Simulation summary

Q: What does r²SCAN give for the La-Mg-Cu compound LaMgCu2 [P63/mmc] (geometry optimized at the r²SCAN level)?
A: The ρλ along the a axis at constant λ is 10.6 ×10⁻¹⁶ Ω m², the product of bulk resistivity and electron mean free path for current along c, with constant mean free path is 23.9 ×10⁻¹⁶ Ω m² and the ρ0λ from the directionally averaged conductivity in the constant-mean-free-path approximation is 13.0 ×10⁻¹⁶ Ω m².